InGaZnO4 (amorphous), O atom (bonded to 2 Ga and 1 Zn; 3.49 Å from the defect) at an O vacancy holding one H (charge +1; as H on metal; the missing O was bonded to 1 In and 3 Zn; nearest metals Zn at 1.8 Å, Zn at 2.0 Å, In at 2.2 Å, Zn at 2.6 Å and Ga at 3.3 Å) / HSE06 on r²SCAN geometries (remark: such values missed their lab check; a learned potential made the glass) / quadrupole coupling C_Q of ¹⁷O 5.07 MHz